Simulation summary

formula; case; functional; remark; coverage Γ of lowest E per molecule (tested at 2.39, 2.98 and 3.98) [molecules/nm²]
unpassivated (10-10) face of wurtzite ZnO; ordered monolayer of the phosphonic acid C2H7O3P (R-PO(OH)2 → RPO3H* + H*, R = ethyl, H* on a surface anion); rev-vdW-DF2; "this kind of calculation missed its lab check; at one density or more, a proton has passed between the heads, so the equation gives their average form; at one density or more, protons moved, so the layer isn't quite the equation's product"; 2.39